crystal; symmetry; functional; remark; result
YSGG; Ia-3d, #230; DFT-r2SCAN; -; total magnetic moment per atom 0.00 μB/atom
davemaoite (calcium metasilicate); Pm-3m, #221; r2SCAN0; without LO-TO splitting; highest-frequency Γ mode without LO–TO splitting 767 1/cm